DFT results

DFT-HSE06 predicts that HfRa2Se4 [I4/mmm, no. 139] has a theoretical lowest direct bandgap of 1.39 eV, a theoretical band gap including spin-orbit coupling of 1.18 eV and a theoretical minimum direct band gap with spin-orbit coupling of 1.18 eV. r²SCAN+rVV10 gives MnTaTe5 [Cmcm] a mean atomic volume of 28.0 A^3/atom. DFT-r2SCAN gives Ir2MgSi2 [I4/mmm, no. 139] an avg. Im ε_inter for λ from 800 to 2500 nm of 21. DFT-r2SCAN gives SeTi3 [P42/n, no. 86] a Vzz(Se) of -2.31 ×10²¹ V/m² and an EFG asymmetry parameter η at the Se site of 0.84. DFT-r2SCAN predicts that AgIr2Sc4 [R-3m, no. 166] has a real part of the dielectric constant at a wavelength of 633 nm of 0.78 and an ε″(633 nm) of 17. DFT-r2SCAN predicts that BaMg6Y [P-6m2, no. 187] has a bulk resistivity times mean free path along the axis where the product is largest of 22.3 ×10⁻¹⁶ Ω m². DFT-r2SCAN gives Sr5Pb3ZnO12 [P-62m] a mean Sr Bader volume of 16.4 Å³, a mean Pb Bader volume of 14.6 Å³, a mean Zn Bader volume of 14.0 Å³ and a mean O Bader volume of 14.9 Å³. DFT-r2SCAN predicts that PtSi2Ti2 [Immm, no. 71] has a formation enthalpy of -0.88 eV/atom.